Computed values

MACE-MPA-0 (machine-learned potential) run on lanthanum tantalum oxide LaTaO4 [I-4m2], (100) face, 6.0 Å slab finished: surface formation energy = 0.7 J m-2
PET-OMat-S (machine-learned potential) run on alpha-Ti (11-20) [P63/mmc], 8.8 Å slab finished: surface formation energy = 1.8 J m-2; vs experiment: Ti (P63/mmc): mean surface energy = 1.7 J/m²
MACE-MPA-0 (machine-learned potential) run on β-SbO2 [C2/c], (001) surface, 9.1 Å film finished: surface formation energy = 1.2 J m-2
DFT (r2SCAN) run on tantalum vanadium phosphide TaVP2 [Imm2], (010) face, 4.9 Å slab (remark: doubtful: it includes the strain energy of another functional's geometry) finished: surface formation energy = 2.9 J m-2